Simulation summary

According to PBEsol, the (11-26) surface of Ba3Y4O9 (R3) has an E_surf of 1.03 J m-2. According to r²SCAN, the (11-1) surface plane of lithium metavanadate (#14) (remark: perhaps lowered by a distortion) has an E_surf of 0.59 J m-2. According to r²SCAN, the (11-2) surface plane of ordered Bi2Zr0.75Ti1.25O7 (#1) has an E_surf of 0.86 J m-2. According to r²SCAN, the (211) surface plane of triiron silicide (#223) has an E_surf of 2.08 J m-2. According to r²SCAN, the (20-1) surface plane of palladium pyrophosphate (#15) has an E_surf of 0.82 J m-2. At the r²SCAN level, the (100) surface plane of calcium indate (#227) shows an E_surf of 1.06 J m-2. According to r2SCAN+rVV10, the (111) surface plane of CrVO2(OH)2 (#31) (remark: may be polar) has an E_surf of 1.49 J m-2. According to r²SCAN, the (001) surface plane of LiGa2Ge2 (#122) has an E_surf of 0.66 J m-2. At the r²SCAN level, the (0001) surface plane of Mg2Mn2Al4Mo3O16 (#186) (remark: may be polar) shows an E_surf of 1.35 J m-2. According to r²SCAN, the (11-20) surface plane of RbPbNb3MoO12 (#160) (different surface termination) has an E_surf of 0.44 J m-2. At the r²SCAN level, the (011) surface of Ga2TaNb3O12 (Cmmm) shows an E_surf of 1.01 J m-2. At the r²SCAN level, the (010) surface of monoclinic Co4Al13 (C2/m) (no spin) shows an E_surf of 1.39 J m-2. According to r²SCAN, the (010) surface plane of HfSn2O6 (#58) has an E_surf of 1.47 J m-2. At the r2SCAN+rVV10 level, the (107) surface of Ta2W3GeSi9 (I4mm) shows an E_surf of 2.45 J m-2. At the r2SCAN+U level, the (10-1) surface plane of SrLaMnNbO6 (#7) shows an E_surf of 1.19 J m-2. At the r2SCAN+rVV10 level, the (20-23) surface plane of Rh2IrTe3 (#194) shows an E_surf of 0.70 J m-2. According to r²SCAN, the (131) surface plane of ThZrGe2NbN7 (#35) has an E_surf of 1.21 J m-2. At the r²SCAN level, the (211) surface plane of YbSn3 (#221) shows an E_surf of 0.61 J m-2. According to r2SCAN+rVV10, the (210) surface plane of KBa3Hf2Nb2O12 (#115) has an E_surf of 1.61 J m-2. According to r²SCAN, the (101) surface plane of Ba2Sc2O5 (#123) has an E_surf of 0.84 J m-2. In the lab, ZnTe (F-43m) shows a surface energy of 0.56 J/m² ((110) face, fracture energy, fracture experiments). At the r2SCAN+rVV10 level, the (11-20) surface plane of zinc telluride (#181) shows an E_surf of 0.46 J m-2. At the r²SCAN level, the (31-2) surface plane of Mg5ZnSn6Sb12 (#1) shows an E_surf of 0.51 J m-2. At the r2SCAN+rVV10 level, the (010) surface plane of Be2PN3 (#36) shows an E_surf of 2.20 J m-2. According to r²SCAN, the (100) surface plane of CaLu2O4 (#227) has an E_surf of 1.16 J m-2.